According to one-shot HSE06 on r²SCAN+rVV10 orbitals and geometries, an isolated slab with 4 metal-atom layers built from bulk P42/nmc HfO₂ in the (110) orientation (Miller indices referred to a 3.6 × 3.6 × 5.2 Å cell, 2 H₂O adsorbed per 26 Å² surface cell on each side) (remark: not checked against measurements) has an energy relative to the bulk monoclinic (P21/c) phase and free H2O at 0 K of 99.9 meV per cation and an energy of the crystal that it was cut from relative to the bulk monoclinic (P21/c) phase of 155.5 meV per cation.